When Bi2Sb4O8S (#2) is calculated with PBEsol, the ρ is 6.698 g/cc, the average nearest-neighbor distance is 2.096 angstrom, the a-axis lattice constant is 6.659 angstrom, the lattice constant b is 6.810 angstrom, the c lattice constant is 7.713 angstrom and the average distance between Bi and its 5 nearest neighbours is 2.354 angstrom.
We ran LDA on LaLuIr4B4N2 (Cmmm) (remark: doubtful: it includes the strain energy of another functional's geometry) and found that its ΔH_f is -0.98 eV atom⁻¹.
When AlVO4 (#63) is calculated with r2SCAN, the V/N is 10.8 Å³ per atom.
When LaIrGa3 (#107) is calculated with N12, the density of states within about 0.2 eV of the Fermi energy is 0.575 states/eV per atom.
When Ag2CuAl3 (#65) is calculated with r2SCAN (remark: doubtful), the wavenumber of the lowest-lying optical phonon at the Brillouin zone centre (negative if imaginary) is 76.55 cm⁻¹.
When ordered Ga0.375Al0.625As (#156) is calculated with HSE06, the calculated direct band gap is 1.712 eV.
When ordered Ga0.5Al0.5N (#156) is calculated with RPA@r2SCAN, the ΔH_f is -1.12 eV atom⁻¹.
When Nb4VRu (P4/mmm) is calculated with optPBE-vdW, the V/N is 16.7 Å³ per atom.
We ran BEEF-vdW on GaAl2As2Sb (#44) and found that its V/N is 25.9 Å³ per atom.
When Zr3Ti2Cu (#123) is calculated with r2SCAN, the V/N is 19.3 Å³ per atom.
When La3AlO (#221) is calculated with mBEEF, the density of states within about 0.4 eV of the Fermi energy is 0.696 states/eV per atom.
We ran WC on Al5N2As3 (#8) and found that its density of states within about 0.2 eV of the Fermi energy is 0.045 states/eV per atom.
When ordered Mg0.5Zn0.5PbAs2 (#82) (lattice fixed to that of MgZnSn2As4) is calculated with PBEsol, the calculated bandgap energy is 0.00 eV.
We ran PET-OMAD-S (machine-learned potential) on ordered GeSe0.5Te0.5 (#166) (remark: without LO-TO splitting) and found that its highest phonon wavenumber at q = 0 (without LO–TO splitting) is 177 cm⁻¹.
When FeIr3 (#123) (+3.6% (110) biaxial strain, out-of-plane dimension fixed) is calculated with r2SCAN, the density of states within about 0.4 eV of the Fermi energy is 0.998 states/eV per atom, the maximum zone-centre phonon frequency ω_max of the modelled cell is 184.2 cm⁻¹, the highest spin moment of any atom is 3.388 μB, the E_strained − E_unstrained is 73.88 meV/atom and the mean biaxial stress (tension positive) is 21.56 GPa.
When ordered PbSe0.5Te0.5 (#25) is calculated with PBEsol (remark: without LO-TO splitting), the highest phonon wavenumber at q = 0 (without LO–TO splitting) is 88 cm⁻¹.
We ran PBEsol on Ga4AlBP6 (#156) and found that its hole effective mass (harmonic mean over directions) is 0.244 m₀, its Voigt–Reuss–Hill shear modulus is 54.58 GPa, its E_VRH is 136.7 GPa, its C11 is 165.5 GPa and its C12 is 55.47 GPa.
When Gd3ScO (#221) (+1.2% isotropic strain within the (001) plane) is calculated with r2SCAN (remark: not the ground state; without LO-TO splitting), the highest phonon wavenumber at q = 0 (without LO–TO splitting) is 271 cm⁻¹.
We ran HISS+SOC on SrMgAg2In2 (#164) and found that its density of states within about 0.2 eV of the Fermi energy is 0.354 states/eV per atom.
We ran r2SCAN on Ti2C (R-3m) and found that its C13 is 61.89 GPa, its C33 is 234.5 GPa, its C44 is 39.83 GPa, its Hill-averaged Poisson ratio is 0.297, its aggregate compressional wave velocity V_P is 7.196 km/s and its S-wave velocity of the polycrystalline material is 3.866 km/s.
We ran DD-r2SCANH on Ba2SH2 (#164) (at 3 GPa) and found that its calculated bandgap energy is 3.88 eV.
When CdGaAsSe (#160) is calculated with LMBJ, the effective mass of electrons is 0.09 m₀.
We ran PET-OMat-S (machine-learned potential) on RbAg2AuS2 (#12) (+1.6% isotropic strain within the (010) plane) and found that its V/N is 31.5 Å³ per atom.
We ran PET-OMat-S (machine-learned potential) on V2Al (#63) (at 6 GPa) and found that its wavenumber of the lowest-lying optical phonon at the Brillouin zone centre (negative if imaginary) is 150.5 cm⁻¹.
We ran LAK on RuCo2Al3 (#123) and found that its ΔH_f is -0.53 eV atom⁻¹.
When KTlS3 (Cmc21) (+2.25% shear strain between [001] and [010]) is calculated with PBEsol, the E_strained − E_unstrained is 0.357 meV/atom and the shear stress τ is 0.200 GPa.
When Si3GeS4Se4 (Imm2) is calculated with HSE06+D3(BJ), the hole effective mass (harmonic mean over directions) is 0.901 m₀, the Voigt–Reuss–Hill shear modulus is 11.76 GPa, the E_VRH is 29.95 GPa, the maximum zone-centre phonon frequency ω_max of the modelled cell is 603.2 cm⁻¹, the formation energy referenced to the Cmmm phases of SiSSe and GeSSe is 1.729 meV/atom and the Hill-averaged Poisson ratio is 0.274.
We ran PBEsol on ordered InAs0.25P0.25Sb0.5 (#82) (-1% strain applied along the [001] axis) (remark: without LO-TO splitting) and found that its highest phonon wavenumber at q = 0 (without LO–TO splitting) is 299 cm⁻¹.
When Tl2HSBr (#11) (+2% strain applied along the [100] axis) is calculated with r2SCAN, the maximum distance from Tl to its first-shell neighbors is 3.714 angstrom.
When Ca2Zn4AlGa3 (C222) is calculated with PET-OMAD-S (machine-learned potential), the S-wave velocity of the polycrystalline material is 2.572 km/s and the θ_D^el is 322.5 K.
When In4CN2O (I-42m) is calculated with PBEsol, the V/N is 15.9 Å³ per atom.
We ran HSE06 on Pd4S (#114) and found that its V/N is 14.8 Å³ per atom.